Cu2SiTe3 [Cc] | r²SCAN+rVV10 | shortest Si–Te bond length: 2.51 Å | shortest Cu–Te bond length: 2.53 Å
SrBiO3 [P21/c], neutral Sr vacancy, Sr-rich | r2SCAN meta-GGA | formation energy of the unrelaxed defect: 9.13 eV | total magnetic moment change ΔM: 0.0 μB
C16H12K2O6 [P21/c], V_H defect, 4e site (0.19, 0.71, 0.24) | HSE06 hybrid DFT | (+/0) thermodynamic transition level above the valence band edge: 2.31 eV | donor ionization energy (+/0): 2.39 eV | acceptor ionization energy (0/−): 3.36 eV | (0/−) thermodynamic transition level below the conduction band edge: 1.34 eV
clinopyroxene CaMnSi2O6 (010), top layer 2 O, then Ca, from the bulk band edges | r²SCAN+U | E_vac − E_VBM: 5.70 eV
Bi2O3 (bismuth sesquioxide) [P-421c], Li_i defect | HSE06 hybrid DFT | (+/0) thermodynamic transition level above the valence band edge: 2.68 eV | donor ionization energy (+/0): 0.00 eV
zincblende SiGe [F-43m], P_Si-V_Si, ordered alloy structure | HSE06 hybrid DFT (remark: P_Si–v_Si(+1) can rearrange into a lower defect; P_Si–v_Si can rearrange into a lower defect; another spin is within 0.1 eV) | net magnetic moment of the defect with charge +1: 0 μB
MgCd4S5 [R3m], F_S defect, Wyck. 3a, frac. coords. 0 0 0.35 | r²SCAN+rVV10 with HSE06 band edges | (+/−) thermodynamic transition level above the valence band edge: 2.12 eV | (+/−) thermodynamic transition level below the conduction band edge: 0.27 eV
hexagonal La2O3 [P-3m1], Ge on La's site next to a vacancy of La | HSE06 hybrid DFT (remark: Ge_La–v_La can rearrange into a lower defect) | binding energy (Ge_La^{+} + V_La^{3-} -> (Ge_La-V_La)^{2-}, isolated defects minus complex): 0.79 eV
vysotskite (PdS) [P42/m], interstitial Li | DD-RSH-CAM | (+/0) thermodynamic transition level above the valence band edge: 0.75 eV | donor ionization energy (+/0): 0.02 eV
Ca2CdBr6 [C2/m] | HSE06 hybrid DFT | computed monolayer bandgap Eg: 4.93 eV
LaY7O12 (011) [C2/c], top layer 3 O, then 6 O, from the bulk band edges | HSE06 hybrid DFT | E_vac − E_VBM: 6.66 eV
corundum aluminum(III) oxide, hydrogen interstitial migration, q = +1 | HSE06 hybrid DFT | ΔEm for 3D migration: 0.87 eV
w-aluminium nitride, Mg_Al-Mg_Al | PBE0 | binding energy (Mg_Al^{0} + Mg_Al^{0} -> (Mg_Al-Mg_Al)^{0}, isolated defects minus complex): 0.13 eV | binding energy (Mg_Al^{-} + Mg_Al^{0} -> (Mg_Al-Mg_Al)^{-}, isolated defects minus complex): 0.29 eV | binding energy (Mg_Al^{-} + Mg_Al^{-} -> (Mg_Al-Mg_Al)^{2-}, isolated defects minus complex): -0.62 eV
Ag2CdSiS4 [Pmn21], S on Cd's site, in the growth that favours it most | r²SCAN with HSE06 band edges (remark: further charges may be stable) | E_form (EF at midgap): 1.37 eV
Ba2SrTeO6 (001) [C2/m], top layer a half-occupied layer of Sr, then O | r2SCAN meta-GGA | surface formation energy: 1.10 J/m²
BiSb7Te12 [C2/m], Sb vacancy, site 8j at 0.15 0.38 0.19 | HSE06 hybrid DFT | acceptor ionization energy (0/−): 0.00 eV | (0/−) thermodynamic transition level below the conduction band edge: 0.48 eV | (−/2−) thermodynamic transition level above the valence band edge: 0.00 eV | (−/2−) thermodynamic transition level below the conduction band edge: 0.48 eV | (2−/3−) thermodynamic transition level above the valence band edge: 0.00 eV | (2−/3−) thermodynamic transition level below the conduction band edge: 0.48 eV
Cu2ZnSiSe2S2 [C2], Li_Zn defect | HSE06 hybrid DFT | acceptor ionization energy (0/−): 0.11 eV | (0/−) thermodynamic transition level below the conduction band edge: 1.95 eV
C6H12N2O6P2Zn2 (10-1) [P21/c], top layer H, then a half-occupied layer of C, N and OH, from the bulk band edges | r²SCAN+rVV10 | CBM depth below vacuum: 0.61 eV
InAlSb (24.4% In) [F-43m], random alloy | r²SCAN+rVV10 | ΔHf: -0.22 eV/atom
Bi3(TeO6)(BO3) [P63], N_O defect, 6c site at fractional coordinates (0.12, 0.58, 0.72), growth optimized for forming this defect | r²SCAN with HSE06 band edges | energy of formation for net charge +3 with the electron chemical potential at the VBM: 1.55 eV | energy of formation for net charge +2 with the electron chemical potential at the VBM: 2.22 eV | energy of formation for net charge +1 with the electron chemical potential at the VBM: 3.18 eV | energy of formation for net charge 0 with the electron chemical potential at the VBM: 3.93 eV | energy of formation for net charge -1 with the electron chemical potential at the VBM: 5.13 eV
NaRhZrO4 [Imma], Al_Zr defect, at the defect's most favorable μ limit | r²SCAN with HSE06 band edges (remark: further charges may be stable) | energy of formation for net charge 0 with the electron chemical potential at the VBM: 0.50 eV | energy of formation for net charge -1 with the electron chemical potential at the VBM: 1.10 eV
Sc3ZrN4 [Cmmm] | r2SCAN meta-GGA | shortest Zr–N bond length: 2.25 Å | shortest Sc–N bond length: 2.26 Å
tetragonal perovskite TiSnO3 (100) [P4mm], top layer a half-occupied layer of SnO, then TiO2, from the bulk band edges | HSE06 hybrid DFT | E_vac − E_VBM: 4.95 eV
TiBr2 (titanium(II) bromide) [P-3m1] | HSE06 hybrid DFT | computed monolayer bandgap Eg: 2.66 eV